Simulation summary

Within r²SCAN+rVV10, the reaction SnH4(g) → SnH3* + H* (dissociative adsorption) at the two atoms of one dimer (bare Si and bare Si) on otherwise chlorine-covered, 2×1-reconstructed (001) surface of silicon (2.36 nm² cell) (remark: so low a frequency is only rough) is found to have a lower bound for the imaginary frequency ν‡ at the saddle point of 27 cm^-1. Within r²SCAN+rVV10, the etch step (*O)3Si(OH) + H3PO4(g) → (*O)2Si(OH)(OPO(OH)2) + *OH (H3PO4 breaking the Si-O back bond) on amorphous SiO2 surface with a coverage of 4.1 OH/nm² (at the Si that starts bonded to O at 1.59, O at 1.62, O at 1.64 and O at 1.65 Å, whose 1.65 Å bond breaks, 1.45 nm² cell) (remark: one patch of a glass that a learned potential made; one site of one small amorphous model; the surface is metastable, as it has a lower form; so low a frequency is only rough) is found to have a ν_imag(TS) (lower bound) of 95 cm^-1.